formula; space group; system; theory; remark; lowest plasmon energy for the most conductive or the average polarisation [eV]
LaPd2Si2; I4/mmm; wavelength: 633, thickness: 10; PBEsol, for the best-conducting or the mean polarisation; -; 13.94
rhombohedral PtAuAl4 intermetallic; R-3m; -; r2SCAN, for the best-conducting or the mean polarisation; -; 2.71
tetragonal Na3Li2Bi4 intermetallic; I4/mmm; -; r2SCAN+rVV10, for the best-conducting or the mean polarisation; -; 5.34
rhombohedral titanium gallium carbide (Ti5Ga2C3); R-3m; -; r2SCAN, for the best-conducting or the mean polarisation; -; 16.77
Y4ScSi3; P-31m; wavelength: 633, thickness: 10; r2SCAN, for the best-conducting or the mean polarisation; -; 14.48
tetragonal SrGa2Al2 intermetallic; I4/mmm; wavelength: 633, thickness: 10; r2SCAN+rVV10, for the best-conducting or the mean polarisation; -; 13.39
Heusler LuPd2In; -; wavelength: 633, thickness: 10; PBEsol, for the best-conducting or the mean polarisation; -; 12.55
cubic Nb2PtAl intermetallic; Fm-3m; -; r2SCAN, for the best-conducting or the mean polarisation; -; 18.38
trigonal Mg2Pt2Sn intermetallic; P3m1; -; r2SCAN, for the best-conducting or the mean polarisation; above a zero of ε1 at 2.18 eV that is too damped to count; 14.74
cubic YMgCu4 intermetallic; F-43m; -; r2SCAN, for the best-conducting or the mean polarisation; -; 10.16
monoclinic ScRh4Ir intermetallic; C2/m; wavelength: 633, thickness: 10; PBEsol, for the best-conducting or the mean polarisation; -; 9.47
tetragonal Mg3Sn intermetallic; I4/mmm; -; r2SCAN, for the best-conducting or the mean polarisation; -; 12.50
PtCdSn; F-43m; wavelength: 633, thickness: 10; r2SCAN, for the best-conducting or the mean polarisation; above a zero of ε1 at 2.43 eV that is too damped to count; 12.42
NaAuSb; F-43m; -; r2SCAN, for the best-conducting or the mean polarisation; above a zero of ε1 at 2.28 eV that is too damped to count; 11.64
InZrS2; P-3m1; -; r2SCAN, for the best-conducting or the mean polarisation; -; 1.94
Sn2SbTe2; I4/mmm; -; r2SCAN, for the best-conducting or the mean polarisation; -; 15.08
tetragonal sodium beryllium arsenide (NaBe2As2); I4/mmm; -; r2SCAN+rVV10, for the best-conducting or the mean polarisation; -; 2.55
Ba2N2Te; C2/m; -; r2SCAN+D3, for the best-conducting or the mean polarisation; -; 1.87
tetragonal lithium magnesium palladium silicide (Li3MgPd2Si2); P-4m2; -; r2SCAN, for the best-conducting or the mean polarisation; -; 2.61
trigonal palladium tin telluride (Pd2SnTe6); P-3m1; -; r2SCAN, for the best-conducting or the mean polarisation; -; 17.55
tetragonal BaMgTl3 intermetallic; I-4m2; wavelength: 250, thickness: 10; PBEsol, for the best-conducting or the mean polarisation; above a zero of ε1 at 0.82 eV that is too damped to count; 9.51
Chevrel-type CdMo6Se8; -; -; r2SCAN, for the best-conducting or the mean polarisation; above a zero of ε1 at 0.40 eV that is too damped to count; 21.69
orthorhombic Zr4PdZn intermetallic; Cmmm; wavelength: 633, thickness: 10; PBE, for the best-conducting or the mean polarisation; -; 13.92
Cu3Te2Se; Pmm2; -; r2SCAN+rVV10, for the best-conducting or the mean polarisation; -; 2.05
tetragonal scandium rhodium iridium phosphide (Sc2Rh4IrP2); P4/mmm; wavelength: 450, thickness: 10; PBEsol, for the best-conducting or the mean polarisation; -; 17.72
tetragonal CaMg4In5 intermetallic; P4/m; -; r2SCAN, for the best-conducting or the mean polarisation; -; 11.57
trigonal zirconium tantalum carbide (ZrTa5C3); P31m; -; r2SCAN, for the best-conducting or the mean polarisation; -; 21.80
monoclinic barium actinium niobium oxide (Ba2AcNb7O17); P2/m; wavelength: 555, thickness: 200; r2SCAN, for the best-conducting or the mean polarisation; above a zero of ε1 at 1.40 eV that is too damped to count; 13.73
cubic lithium zinc germanide (LiZn2Ge); Fm-3m; -; r2SCAN, for the best-conducting or the mean polarisation; -; 14.19
Lu2NiSn6; Cmmm; -; r2SCAN, for the best-conducting or the mean polarisation; -; 14.47
tetragonal ScIrSn4 intermetallic; I4/mcm; -; r2SCAN, for the best-conducting or the mean polarisation; -; 15.07
orthorhombic platinum cadmium silicide (PtCdSi); Pnma; -; r2SCAN, for the best-conducting or the mean polarisation; -; 15.54